carbon solute at the Σ7 CSL symmetric tilt boundary (321)[-111] in fcc rhodium, most energetically favourable site, 1 impurity atom per 0.81 nm² / DFT (r2SCAN) / distance between the carbon solute and its closest rhodium neighbor: 1.95 Å / net atomic charge of the C solute (Bader): -0.52 e / C solute Voronoi volume: 9.6 Å³
C_i at the Σ3 (112)[1-10] STGB in CsCl-type RhAl, most energetically favourable site, 1 impurity atom per 0.87 nm² / DFT (r2SCAN) / distance between the carbon solute and its closest rhodium neighbor: 1.96 Å / distance between the carbon solute and its closest aluminum neighbor: 1.98 Å / net atomic charge of the C solute (Bader): -2.08 e / C solute Voronoi volume: 8.7 Å³